According to PET-OMAD-S (machine-learned potential), Al substituting for Ga in Sc3GaO in P63/mmc (1 in 6) has an energy of substitution of 0.3 eV. At the DFT-PBEsol level, selenium-site chlorine (site 4 of 5) in CdHg3Se5Zn in No. 44 (substituted fraction x = 1/15) shows an energy of substitution of 0.0 eV. According to DFT-HSE06, Ge substituting for Si in V4SiSb2 in C2/c (1 in 4) has an energy of substitution of 1.1 eV. At the DFT-HSE06 level, arsenic-site palladium in As2Cd in No. 98 (substituted fraction x = 1/16) (remark: doubtful: it includes the strain energy of another functional's geometry) shows an energy of substitution of 1.4 eV. According to DFT-r2SCAN, phosphorus-site bromine in P2SbSe3Y6 in No. 2 (substituted fraction x = 1/6) has an energy of substitution of 1.6 eV. At the DFT-r2SCAN level, germanium-site phosphorus (site 4 of 4) in CGe4Si5 in No. 1 (substituted fraction x = 1/12) (remark: doubtful: the cells may differ in a second way, such as a distortion that only some of them made, so their differences needn't come from the stated change) shows an energy of substitution of -0.1 eV. At the DFT (LDA) level, gold-site mercury in AuPd3Zn4 in No. 123 (substituted fraction x = 1/4) (remark: doubtful: it includes the strain energy of another functional's geometry) shows an energy of substitution of 0.4 eV. At the vdW-DF2 level, Zn substituting for Pd (next to 2 Mo and 10 Pd) in MoPd7 in Fmmm (1 in 28) (remark: doubtful: it includes the strain energy of another functional's geometry) shows an energy of substitution of -0.5 eV. According to DFT-r2SCAN, magnesium-site aluminum (14-fold site) in BaMg6Sn2 in No. 123 (substituted fraction x = 1/24) (remark: doubtful) has an energy of substitution of 0.3 eV. According to DFT-HSE06, magnesium-site copper in AuInMg2 in No. 123 (substituted fraction x = 1/16) has an energy of substitution of 0.8 eV. At the DFT-HSE06 level, selenium-site chlorine in Pb8SSe3Te4 in No. 166 (substituted fraction x = 1/6) (remark: doubtful: it includes the strain energy of another functional's geometry) shows an energy of substitution of 0.1 eV. At the DFT-HSE06 level, tellurium-site antimony in Pb4S2SeTe in No. 25 (substituted fraction x = 1/4) (remark: doubtful: it includes the strain energy of another functional's geometry) shows an energy of substitution of 1.5 eV.